First-principles data

compound	space group	case	method	calculated bandgap [eV]
VCu8	I4/mmm	-	PBEsol+DMFT	0.00
ZnCu2In2S5	P1	-	HSEsol	0.90
PbZnSeTe	P3m1	on the lattice of PbCdSeTe	HSE06@PBE	1.21
InAl3SbAs3	P1	-	HSE	1.53
MgLaPt	C2/m	at 2 GPa	r²SCAN	0.00
Mg2LaAs2	P-3m1	+4.5% biaxial strain in the (0001) plane	HSE	0.00
dolomite CaMgC2O6	R-3	-	GW (G₀W₀@PBEsol)	8.34
Pd9AgBi2	P4/mmm	at 6 GPa	r²SCAN	0.00